Computed values

IrHf2 [#140] was studied in DFT (r2SCAN), where its mean Bader basin volume V_Bader of Hf equals 16.8 Å^3 and its mean Bader basin volume V_Bader of Ir equals 25.8 Å^3.

ZnRhRuHf [#47] was studied in DFT (r2SCAN), where its per-atom electron population of the occupied Zn(3d) states equals 9.9 and its centroid of the occupied Zn 3d PDOS (EF = 0) equals -6.80 eV.

In4Pd2LaCa [#38] was studied in DFT (r2SCAN) (remark: metallic, and in good metals electrons carry most of the heat), where its B/G equals 2.45, its longitudinal speed of sound equals 3.84 km/s, its transverse sound velocity equals 1.98 km/s, its mean sound speed equals 2.21 km/s, its Debye temperature θD equals 231 K and its minimum lattice thermal conductivity equals 0.53 W/(m K).

Within DFT (r2SCAN), La6FeAl2 [P-62m] is found to have a magnetic moment per atom of 0.00 Bohr magnetons per atom.

In5Rh6Mg [#65] was studied in DFT (r2SCAN), where its density of electronic states at εF equals 0.20 per eV per atom.

Within DFT (r2SCAN), In3Co2La7 [#65] is found to have a free-carrier plasma frequency of 2.53 eV, a root-mean-square Fermi velocity of 3.21 ×10⁵ m/s, a ρλ of 26.9 ×10⁻¹⁶ Ω m², a lowest free-carrier plasma energy of 1.57 eV, a maximum plasma energy ħω_p of 2.95 eV and a resistivity × MFP along the best axis of 21.2 ×10⁻¹⁶ Ω m².

Within DFT (r2SCAN), NiBa2H4 [#15] is found to have a mean Bader charge on barium atoms of 1.33 e, a mean Bader charge on nickel atoms of -0.26 e and a mean Bader charge on hydrogen atoms of -0.60 e.

SnIn2BaBr6 [#146] was studied in r²SCAN+rVV10, where its electron effective mass equals 1.20 m₀.

Within DFT (r2SCAN), SnRh6Mg5 [#65] is found to have a real part ε1 of the complex permittivity for 633 nm light of -5.1 and an absorptive part ε2 of the complex permittivity for 633 nm light of 15.

Within DFT (r2SCAN), AgNiLaSi2 [#129] is found to have an orbital-resolved DOS at EF for La 5d (eV⁻¹ per La atom) of 0.42, an orbital-resolved DOS at EF for La 4f (eV⁻¹ per La atom) of 0.067, an orbital-resolved DOS at EF for Ni 3d (eV⁻¹ per Ni atom) of 0.29, an orbital-resolved DOS at EF for Ag 4d (eV⁻¹ per Ag atom) of 0.072 and an orbital-resolved DOS at EF for Si 3p (eV⁻¹ per Si atom) of 0.28.

Within DFT (r2SCAN), recoil-free γ-ray resonance absorption by ruthenium-99 in Ru2La4Ca [#11] is found to have an average Mössbauer isomer shift (IS) referenced to ruthenium metal of -0.03 mm/s.

Within r²SCAN+rVV10, Hg4MgS5 [#119] is found to have an electron effective mass of 0.08 m₀.

Mn6GeSi [#123] was studied in DFT (r2SCAN), where its resistivity–mean free path product along the worst axis equals 30.1 ×10⁻¹⁶ Ω m² and its spin polarization of the current equals -37 %.

TcOCl2 [#12] was studied in r²SCAN+rVV10, where its magnetic moment per atom equals 0.00 Bohr magnetons per atom.

Within r²SCAN+rVV10, C25H30Ag2B2F8N10O2 [#1] is found to have a shortest O–H distance of 0.97 angstrom, a shortest C–H distance of 1.07 angstrom, a shortest C–N distance of 1.15 angstrom, a minimum N–N interatomic distance of 1.34 angstrom, a shortest B–F distance of 1.40 angstrom and a shortest Ag–N distance of 2.16 angstrom.

Within r²SCAN+U, CoMg30CaO32 [#123] is found to have an incompressibility of 165 GPa.

Within hybrid DFT (HSE06), Cu6CeO8Br [#225] is found to have a theoretical single-spin-channel band gap of 2.71 eV.

Zn3PdRh2 [#65] was studied in DFT (r2SCAN), where its imaginary dielectric function ε2 (interband only) at 3 eV equals 11 and its imaginary dielectric function ε2 (interband only) at 5 eV equals 4.8.

Li2MgTl [Fm-3m] was studied in DFT (r2SCAN), where its reflectance dip wavelength equals 670 nm and its reflectance at the dip equals 53 %.

Within r²SCAN+U, CrMnBi2O6 [#1] is found to have an electron effective mass me* at 10° from a of 0.66 m₀, an electron effective mass me* (10° off the b-axis) of 0.73 m₀ and an electron effective mass me* at 2° from the (001) normal of 14 m₀.

CoCa2SbO6 [#14] was studied in r²SCAN+U, where its ΔE to next VB (same spin) equals 0.01 eV.

Within r²SCAN shifted to the HSE06 gap, Sc2CuSbO6 [#146] is found to have a n(E ⊥ c) at 589 nm of 2.14 and an index of refraction along c at a wavelength of 589 nm of 2.07.

Pu2ThC2 [#166] was studied in DFT (r2SCAN), where its absorption cross section per unit volume of a small sphere in water from 400 to 700 nm equals 18 μm²/μm³ and its absorption cross section per unit volume of a small sphere in water from 700 to 1350 nm equals 5.3 μm²/μm³.

YZrPt [Pnma] was studied in DFT (r2SCAN), where its mean Bader basin volume V_Bader of Y equals 16.7 Å^3, its mean Bader basin volume V_Bader of Zr equals 16.4 Å^3 and its mean Bader basin volume V_Bader of Pt equals 35.6 Å^3.